formula; symmetry; system; method; remark; transition level above valence band (+2/+1) [eV]; pressure coefficient of the transition level's height above the valence band (+2/+1) [meV/GPa]; pressure coefficient of the transition level's depth below the conduction band (+2/+1) [meV/GPa]
monoclinic hafnium oxide; P2₁/c; Ag interstitial (Agᵢ), in its lowest form at each charge; DFT-HSE06; not checked against measurements; 1.51; -4; 4